At the r2SCAN+rVV10 with HSE06 band edges level, phosphorus on the arsenic site in tetragonal BaGe2As2 in P4_2mc (under the most favorable growth conditions for the defect) shows a defect formation energy with EF halfway between the VBM and CBM of 0.06 eV.
At the HSE06 level, Ge on In's site next to Mg on In's site in bixbyite In2O3 in Ia-3 shows a trap level Et − Ev (+/0) of 0.54 eV and a trap depth Ec − Et (+/0) of 2.06 eV.